Computed values

We ran LDA (VWN) on MgCu2Ge (space group Fm-3m) (on the lattice of LiCu2Ge) and found that its near-Fermi-level density of states (DOS, window half-width ≈ 0.2 eV) is 0.204 states/eV per atom and its ⟨v$_F$⟩ is 7.675 10⁵ m/s.